First-principles data

Formula, Symmetry, Case, Functional, Remark, Result
RhPdBi4(101) surface, "P4/mmm, No. 123", film 3.9 angstroms in thickness, r2SCAN+SOC, "doubtful: the k-mesh, or the interpolation on it, may be too coarse", density of states within about 0.2 eV of the Fermi energy 0.446 states/eV per atom
Hf3Mn2Pd(101) surface, "P4/mmm, No. 123", film 9.0 angstroms in thickness, r2SCAN, -, density of states within about 0.2 eV of the Fermi energy 0.605 states/eV per atom; spin polarization P close to the Fermi level -6.74 %; highest spin moment of any atom 4.312 Bohr magnetons
Rh5CuAl6(001) surface, "Immm, No. 71", film 6.4 angstroms in thickness, r2SCAN, doubtful, density of states within about 0.2 eV of the Fermi energy 0.308 states/eV per atom
Ca3Mg2Al, -, "thin film exposing the (110) face, ~11 Å thick", r2SCAN, -, density of states within about 0.2 eV of the Fermi energy 0.778 states/eV per atom
SrN(001) surface, "C2/m, No. 12", film 13.3 angstroms in thickness, BEEF-vdW, -, density of states within about 0.2 eV of the Fermi energy 0.698 states/eV per atom
Co2Pt(110) surface, "I4/mmm, No. 139", film 3.7 angstroms in thickness, HISS, -, density of states within about 0.2 eV of the Fermi energy 0.277 states/eV per atom; spin polarization P close to the Fermi level -23.67 %; highest spin moment of any atom 2.316 Bohr magnetons
TaPd2(100) surface, "Immm, No. 71", film 4.3 angstroms in thickness, mBEEF, -, density of states within about 0.2 eV of the Fermi energy 0.941 states/eV per atom
AgIn4, I4/m, "(110) surface, 4.9 Å film", mTASK, "doubtful: the k-mesh, or the interpolation on it, may be too coarse", density of states within about 0.2 eV of the Fermi energy 0.246 states/eV per atom
Au3Ag2(110) surface, "I4/mmm, No. 139", film 4.0 angstroms in thickness, HSE06, -, density of states within about 0.2 eV of the Fermi energy 0.196 states/eV per atom
BaAu3Bi3(0001) surface, "P6_3/m, No. 176", film 4.8 angstroms in thickness, WC, doubtful, density of states within about 0.2 eV of the Fermi energy 0.472 states/eV per atom
CoCuSn4(101) surface, "P4/mmm, No. 123", film 7.2 angstroms in thickness, HSE06, -, density of states within about 0.2 eV of the Fermi energy 0.354 states/eV per atom
ScSe(11-20) surface, "P-6m2, No. 187", film 16.3 angstroms in thickness, PBEsol, -, density of states within about 0.2 eV of the Fermi energy 1.144 states/eV per atom
YSc2Sb3, -, "(100) film, about 8 Å thick ({110} on the underlying cubic axes)", HSE06, -, density of states within about 0.2 eV of the Fermi energy 0.124 states/eV per atom
Sr2Cu, -, "thin film exposing the (110) face, ~8 Å thick", EV93, -, density of states within about 0.2 eV of the Fermi energy 1.026 states/eV per atom
ZrRh3Ge2(10-10) surface, "P6_3/mmc, No. 194", film 3.7 angstroms in thickness, LDA, -, density of states within about 0.2 eV of the Fermi energy 0.755 states/eV per atom
YAu2In, P63/mmc, "(11-20) surface, 9.4 Å film", r2SCAN+SOC, -, density of states within about 0.2 eV of the Fermi energy 0.568 states/eV per atom
LaIrSbO6, P312, "(11-20) surface, 7.9 Å film", r2SCAN, -, density of states within about 0.2 eV of the Fermi energy 0.196 states/eV per atom; spin polarization P close to the Fermi level -97.47 %; highest spin moment of any atom 0.580 Bohr magnetons
Fe2CoGe(110) surface, "F-43m, No. 216", film 8.0 angstroms in thickness, r2SCAN, -, density of states within about 0.2 eV of the Fermi energy 0.670 states/eV per atom; spin polarization P close to the Fermi level -43.72 %; highest spin moment of any atom 3.022 Bohr magnetons
Ta2NbSiC4, "P3m1, No. 156", -, PBEsol, -, density of states within about 0.2 eV of the Fermi energy 0.467 states/eV per atom; shear modulus (VRH average) 76.44 GPa; VRH-averaged elastic modulus E 204.9 GPa; C11 331.9 GPa; C12 135.2 GPa; C13 153.9 GPa
Ca5PdAu4, -, "thin film exposing the (110) face, ~8 Å thick", PBEsol, -, density of states within about 0.2 eV of the Fermi energy 0.563 states/eV per atom
YSc2Cu, "Cmcm, No. 63", -, mBEEF, -, density of states within about 0.2 eV of the Fermi energy 0.933 states/eV per atom
AgSb2Te4, R-3m, -, r2SCAN+D3(BJ), -, density of states within about 0.2 eV of the Fermi energy 0.413 states/eV per atom
HfInSe2, R3m, "(11-20) surface, 7.2 Å film", PBEsol, -, density of states within about 0.2 eV of the Fermi energy 0.494 states/eV per atom
Au3Cu, -, "(0001) film, about 12 Å thick ({0001} on the underlying hexagonal axes), with Ag for the outermost Au", vdW-DF3-opt2, doubtful, density of states within about 0.2 eV of the Fermi energy 0.492 states/eV per atom